{"compound": "reaction Ru(Me-amd)2(CO)* → Ru(Me-amd)(CO)* + Me-amd* on Al/Ru-terminated RuAl(110)", "system": "Me-amd: N,N'-dimethylacetamidinate", "method": "rev-vdW-DF2", "remark": "this method puts whole depositions too far uphill", "reaction energy (each species adsorbed separately) [eV]": -0.07}
{"compound": "CH3CHC* → CH2CHC* + H* step on a η2-CuAl(001) slab with Al/Cu termination, Miller indices referred to axes b < c < a", "method": "optB88-vdW//rev-vdW-DF2", "remark": "not checked against measurements", "reaction energy (each species adsorbed separately) [eV]": 0.25}
{"compound": "decomposition of adsorbed PtO(CH2CHCH2) to adsorbed PtO and adsorbed CH2CHCH2 on the Pt(111) surface", "method": "rev-vdW-DF2", "remark": "this method puts whole depositions too far uphill", "reaction energy (each species adsorbed separately) [eV]": -0.22}
{"compound": "Mo(NH2)(PF3)4* → Mo(NH)(PF3)4* + H* on the Mo/N-terminated β-Mo2N(001) surface", "method": "RPBE//rev-vdW-DF2", "remark": "this method puts whole depositions too far uphill; a bond is so stretched that an adsorbate may be little more than its pieces", "reaction energy (each species adsorbed separately) [eV]": 0.04}
{"compound": "O2 dissociation (O2* → 2 O*) on Ir(211) with 1.6 preadsorbed Cp ligands per nm²", "system": "surface cell area 1.82 nm²", "method": "RPBE//rev-vdW-DF2", "remark": "not checked against measurements", "reaction energy (each species adsorbed separately) [eV]": -2.51}
{"compound": "amorphous GeS2", "system": "reaction S-S + CH3OH → S-OCH3 + H-S of one molecule with one S-S bond, lowest found in a search over such bonds", "method": "r²SCAN on r²SCAN+rVV10 geometries", "remark": "the same calculation in r2SCAN+rVV10 missed its lab check on reaction energies; a learned potential made the glass", "reaction energy (from the free gas and the empty glass, negative if favourable) [eV]": 0.83}
{"compound": "reaction NH3* + Br* → NH2* + HBr* on Mo(321) precovered with 6.3 Br per nm²", "system": "surface cell area 1.11 nm²", "method": "RPBE//rev-vdW-DF2", "remark": "not checked against measurements; the layer rearranges into a higher form than its reference, and a lower one may exist", "reaction energy (each species adsorbed separately) [eV]": 0.95}
{"compound": "SiHN(CH3)2* → SiN(CH3)2* + H* on Co/Si-terminated CoSi2(110)", "method": "rev-vdW-DF2", "remark": "not checked against measurements", "reaction energy (each species adsorbed separately) [eV]": -0.36}
{"compound": "CH3CH2CH2* → CH3CH2CH* + H* on Si-terminated ZrSi2(021) (c < a < b)", "method": "optB88-vdW//rev-vdW-DF2", "remark": "not checked against measurements", "reaction energy (each species adsorbed separately) [eV]": 0.32}
{"compound": "reaction Ru(dmpd)2* + O* → Ru(CH3C(CH2)CC(CH2)CH3)(dmpd)* + OH* on Ru(10-11)", "system": "dmpd: 2,4-dimethylpentadienyl", "method": "RPBE//rev-vdW-DF2", "remark": "this method puts whole depositions too far uphill; close to its periodic image, so may depend on the cell's size", "reaction energy (each species adsorbed separately) [eV]": -1.91}
{"compound": "hydroxylated wurtzite ZnO(10-10), with 3.0 terminal OH, 3.0 bridging OH and 3.0 H2O per nm²", "system": "reaction O-H* + AlCl3 → O-AlCl2* + HCl (first ligand exchange), 1.34 nm² cell", "method": "ωB97M-V//r²SCAN+rVV10", "remark": "not checked against measurements", "reaction energy (from the separated reactants to the separated products, at the best site found) [eV]": -1.99}
{"compound": "Si-rich a-SiN:H with 13 at.% H (Si52N56H16 model)", "system": "reaction Si-Si + HCl → Si-Cl + H-Si of one molecule with one Si-Si bond, at a representative 2.41 Å Si–Si bond, attacked Si coordinated by 1 H, 2 N and 1 Si, leaving Si by 3 N and 1 Si at 107°, 110° and 111° to the bond", "method": "PBE0-D3(BJ) on r²SCAN+rVV10 geometries", "remark": "the same calculation in r2SCAN+rVV10 missed its lab check on reaction energies; the glass is a bond-switching model", "reaction energy (from the free gas and the empty glass, negative if favourable) [eV]": 0.05}
{"compound": "adsorbate-free AlN(10-10)", "system": "reaction WF6 → WF5* + F* (dissociative adsorption), 0.93 nm² surface cell", "method": "HSE06-D3(BJ)//r²SCAN+rVV10", "remark": "not checked against measurements; other bonds change too", "reaction energy (from the separated reactants to the product) [eV]": -7.06}
{"compound": "the reaction NO* → N* + O* on Al-terminated D023-ZrAl3(110)", "method": "optB88-vdW//rev-vdW-DF2", "remark": "not checked against measurements", "reaction energy (each species adsorbed separately) [eV]": -3.57}
{"compound": "splitting of chemisorbed H2O into adsorbed OH and a hydrogen adatom on Al-terminated NiAl(100)", "method": "r²SCAN+rVV10//rev-vdW-DF2", "remark": "not checked against measurements", "reaction energy (each species adsorbed separately) [eV]": -1.61}
{"compound": "β-Si3N4(0001) (NH2: 6.0 nm⁻², NH: 6.0 nm⁻²)", "system": "etch step (*N)SiF3 + COF2(g) → *N(COF) + SiF4(g) (COF2 breaking the last Si-N back bond; once the site has reacted with 2 HF; the site also has a dative bond), 1.50 nm² surface cell", "method": "rev-vdW-DF2//r²SCAN+rVV10", "remark": "not checked against measurements; other bonds change too; the reference surface relaxed to a lower form", "reaction energy (from the separated reactants to the separated products) [eV]": -1.03}